Calculated properties

r²SCAN+rVV10 gives MoOCl4 adsorbed on amorphous InGaZnO4 with 6.9 OH/nm² (in-plane cell area 1.16 nm²) (remark: includes a rearrangement of the surface; one patch of a glass that a learned potential made; the adsorbed molecule has a nearly broken bond; the slab has a lower form) a closest Mo···O contact, Mo of the molecule to O of the surface of 1.79 Å, a closest Cl···In contact, Cl of the molecule to In of the surface of 2.44 Å, a closest Cl···H contact, Cl of the molecule to H of the surface of 2.25 Å, a max. Δd/d0 of the molecule's Mo-Cl bonds on adsorption of 26 % and a net QTAIM (Bader) charge of the adsorbed species of -0.48 e.

r²SCAN+rVV10 gives MoO2Cl2 adsorbed on a full inhibitor layer of acetylacetone (enol) (bound by Hacac + OH* → C5H7O2* + H2O; 3.1 per nm²) on amorphous Ta2O5 with 4.7 OH/nm² (in-plane cell area 1.27 nm²) (remark: one patch of a glass that a learned potential made; the adsorbed precursor has a lower state, perhaps behind a barrier; the slab has a lower form) a closest Mo···O contact, Mo of the molecule to O of the surface of 2.19 Å, a height of the precursor Mo atom above the topmost heavy atom of the undisturbed layer of -1.7 Å and a net QTAIM (Bader) charge of the adsorbed species of -0.16 e.

r²SCAN+rVV10 predicts that MoO2Br2 adsorbed on disordered RuO2 adlayer on Ru(0001) with surface OH coverage of 3.8 per nm² (model of native RuOx on Ru) (in-plane cell area 1.57 nm²) (remark: includes a change of the surface's moments; one patch of a glass that a learned potential made; the adsorbed molecule has a nearly broken bond) has a closest Mo···O contact, Mo of the molecule to O of the surface of 1.93 Å, a closest Br···Ru contact, Br of the molecule to Ru of the surface of 2.49 Å, a closest O···Ru contact, O of the molecule to Ru of the surface of 1.99 Å, a max. Δd/d0 of the molecule's Mo-Br bonds on adsorption of 21 % and a net QTAIM (Bader) charge of the adsorbed species of -0.03 e.

r²SCAN+rVV10 gives MoOCl4 adsorbed on hydroxylated wurtzite ZnO(0001), with 5.6 bridging OH per nm² (1.08 nm² cell) (remark: a lower, reacted state exists; includes a rearrangement of the surface; the polar slab has an unscreened field) a closest Mo···O contact, Mo of the molecule to O of the surface of 1.76 Å, a closest Cl···Zn contact, Cl of the molecule to Zn of the surface of 2.28 Å, a closest O···Zn contact, O of the molecule to Zn of the surface of 2.06 Å, a max. Δd/d0 of the molecule's Mo-Cl bonds on adsorption of 16 % and a net QTAIM (Bader) charge of the adsorbed species of -0.62 e.

r²SCAN+rVV10 predicts that MoO2Cl2 adsorbed on a full inhibitor layer of trimethoxy(phenyl)silane (bound by SiPh(OMe)3 + H* → SiC8H11O2* + CH4O; 1.8 per nm²), less one molecule per cell, on amorphous Al2O3 with 7.2 OH/nm² (in-plane cell area 1.11 nm²) (remark: one patch of a glass that a learned potential made; the slab has a lower form) has a closest Mo···O contact, Mo of the molecule to O of the surface of 2.18 Å, a height of the precursor Mo atom above the topmost heavy atom of the undisturbed layer of -1.2 Å and a net QTAIM (Bader) charge of the adsorbed species of -0.15 e.

r²SCAN+rVV10 predicts that MoO2Cl2 adsorbed on a full inhibitor layer of aniline (bound by aniline + OH* → C6H6N* + H2O; 3.3 per nm²), less one molecule per cell, on hexagonal-phase La2O3(0001) hydroxylated to 10.0 OH groups/nm² (in-plane cell area 1.20 nm²) (remark: the slab has a lower form; the surface has many forms, and lower ones may exist) has a closest Mo···O contact, Mo of the molecule to O of the surface of 2.19 Å, a closest O···La contact, O of the molecule to La of the surface of 2.51 Å, a closest approach of the molecule's Mo to any inhibitor N atom of 2.15 Å, a height of the precursor Mo atom above the topmost heavy atom of the undisturbed layer of -1.9 Å and a net QTAIM (Bader) charge of the adsorbed species of -0.40 e.

r²SCAN+rVV10 predicts that MoF6 adsorbed on GaN(0001), with OH on three in four of the top Ga atoms and H2O on the rest (1.05 nm² cell) (remark: includes a surface proton's move; the polar slab has an unscreened field; the slab has a lower form) has a closest Mo···O contact, Mo of the molecule to O of the surface of 1.80 Å, a closest F···H contact, F of the molecule to H of the surface of 1.49 Å, a max. Δd/d0 of the molecule's Mo-F bonds on adsorption of 8 % and a net QTAIM (Bader) charge of the adsorbed species of -0.60 e.

r²SCAN+rVV10 gives MoCl5 adsorbed on monoclinic HfO2(001) (aminated, bridging NH2: 3.8 nm⁻², bridging OH: 3.8 nm⁻²) (in-plane cell area 1.06 nm²) (remark: the adsorbed molecule has a nearly broken bond; the slab has a lower form) a closest Mo···O contact, Mo of the molecule to O of the surface of 1.94 Å, a closest Cl···Hf contact, Cl of the molecule to Hf of the surface of 2.65 Å, a closest Mo···N contact, Mo of the molecule to N of the surface of 2.30 Å, a max. Δd/d0 of the molecule's Mo-Cl bonds on adsorption of 22 % and a net QTAIM (Bader) charge of the adsorbed species of -0.40 e.